DFT results

crystal, space group, functional, remark, mixing enthalpy with respect to C2/m TeSe2 and C2/m NbSe2 [meV/atom]
NbTeSe4, C2/c, HSE06+D3(BJ), doubtful: the cell and its end members may not have kept one structure, 86.83